Simulation summary

## YbSi2 in P6/mmm
r²SCAN results
energy of formation: -0.53 eV per atom

## CsNa2Sb in Fm-3m
r²SCAN+rVV10 results
energy of formation: -0.53 eV per atom

## bismuth chloride in Pnnm, orthorhombic
r²SCAN+D4 results
energy of formation: -1.19 eV per atom
experiment: BiCl3 (phase not stated): formation enthalpy = -379.1 kJ/mol (298 K)

## yttrium phosphide (YP3) in R-3m, rhombohedral
r²SCAN+rVV10 results
energy of formation: -0.76 eV per atom